formula  symmetry  system  method  remark  result
alpha-Al2O3  R-3c  C on O's site next to Y on Al's site, charge +1, spin 1/2, about C1 symmetry, nucleus: Al with 5 O at 1.84 to 1.99 Å and 1 C at 1.98 Å, 1.98 Å from the atom with the most spin  DD-PBE0 on HSE06 geometries  a lower, rearranged state exists  ²⁷Al quadrupolar coupling constant -10.6 MHz; atomic spin population (Voronoi partitioning) 0.000 electrons
O2 adsorbed on bare β-Si3N4(10-10)  -  coverage 0.76 per nm², intact  RPBE-D3//r2SCAN+rVV10  not checked against measurements; a bond of the surface opens  E_ads (negative for stable adsorption) -3.95 eV